{"formula": "low-density amorphous InGaZnO₄ (4.75 g/cm³)", "case": "Zn atom (bonded to 4 O at 1.90 to 2.03 Å), sample 3, generated by quenching, no defect introduced", "xc": "HSE06 on r2SCAN geometries", "remark": "such values missed their lab check; a learned potential made the glass", "quadrupole coupling C_Q of ⁶⁷Zn [MHz]": -26.2}